[DFT (PBE)] TiZrSi2 (100) (Pmn21), 9.3 Å film: mean distance to the nearest neighbour = 2.513 Å, distance between the film's outermost nuclei = 7.603 Å, shortest distance between two atoms = 2.393 Å
[WC] GaAlP2 (R3m), (11-20) surface, 7.8 Å film: ionization energy = 5.4 eV
[DFT (PBEsol)] Fe2O3 (R-3c), (0001) surface, 8.8 Å film: mean distance to the nearest neighbour = 1.835 Å, distance between the film's outermost nuclei = 7.495 Å, shortest distance between two atoms = 1.799 Å
[RPBE] Mg2AlInP2O10 (P21) (remark: doubtful: it includes the strain energy of another functional's geometry): formation energy = -2.3 eV per atom
[DFT (PBE)] Ti2NbN3 (I4/mmm) (remark: doubtful: it includes the strain energy of another functional's geometry): formation energy = -1.5 eV per atom
[DFT-LDA] MnFe2Si (Fm-3m), (110) surface, 7.7 Å film: surface energy = 2.9 J/m²
[HSE06@PBE] zinc thiogallate (ZnGa2S4) (I-42m), (101)-oriented surface, 9.3 Å film: ionization energy = 7.1 eV
[DFT-LDA] Ga2InP3 (110) (Cmc21), 11.6 Å film: ionization energy = 5.5 eV
[DFT (PBE)] marcasite-type nickel diarsenide (100), 4.7 Å film: work function = 4.7 eV
[DFT (PBE)] Mg3PbSe2Te2 (R3m), substitutional Ga impurity at the Mg site (GaMg) (site 1 of 3), 1 in 12: lattice constant a = 4.167 Å, lattice constant c = 41.36 Å, mean distance from the doped site to its 6 nearest neighbours = 2.909 Å, change in volume per atom = 0.134 %
[r2SCAN meta-GGA] pyrite-type silicon diphosphide, neutral Si monovacancy (VSi), 24-atom cell: density of states within about 0.4 eV of the Fermi level = 0.294 states/eV per atom
[DFT (PBEsol)] fluorite-type cobalt disilicide (311) (Fm-3m), 6.4 Å film: density of states within about 0.2 eV of the Fermi level = 0.532 states/eV per atom
[DFT (PBE)] YLiS2 (R-3m), neutral Li monovacancy (VLi), 28-atom cell, from the pure elements: formation energy = 3.4 eV
[PBE+D3(BJ)] Al2SeS (R3m), sheet, 3 layers: cleavage energy = 0.3 J/m²
[r2SCAN+D3(BJ)] rhombohedral antimony(III) selenide (R-3m), two-dimensional crystal, 2 layers: mean distance to the nearest neighbour = 2.827 Å, height between the outermost atoms = 16.50 Å, mean spacing of the layers = 9.657 Å
[DFT (PBE)] Al2GaN3 (Cm): lattice constant a = 11.57 Å, lattice constant b = 3.158 Å, lattice constant c = 7.475 Å, density = 4.168 g/cm³, mean distance to the nearest neighbour = 1.911 Å, β of the conventional cell = 104.9 °
[HSE06 hybrid DFT] osmium disulfide (OsS2) (Pnnm), (100)-oriented surface, 18.0 Å film (remark: doubtful: the k-mesh, or the interpolation on it, may be too coarse): work function = 5.4 eV
[r2SCAN meta-GGA] Co3Ru4 (R-3m) (remark: doubtful: it includes the strain energy of another functional's geometry): formation energy = 0.2 eV per atom
[DFT (PBE)] SnZrSr2O6 (100) (I4/m), 11.6 Å film: surface energy = 1.0 J/m²
[DFT (PBE)] Mo3WN4 (P-3m1), neutral Mo monovacancy (VMo) (site 1 of 2), 32-atom cell, from the pure elements: formation energy = 0.7 eV
[DFT (PBEsol)] In5P2As3 (R3m): lattice constant a = 4.245 Å, lattice constant c = 51.99 Å, density = 5.286 g/cm³, mean distance to the nearest neighbour = 2.581 Å, shortest distance between two atoms = 2.550 Å
[HSE06@PBE] Ag2ClBr (11-20) (R-3m), 6.1 Å film: ionization energy = 6.6 eV
[DFT-LDA] SnCaRb2Cl6 (R3), substitutional Sr impurity at the Rb site (SrRb) (site 1 of 2), 1 in 6: net spin moment of the cell = 1 μB, largest spin moment on one atom = 0.273 μB
[DFT (PBEsol)] ZrHf3SeS7, two-dimensional crystal (remark: doubtful): electron effective mass = 0.44 electron masses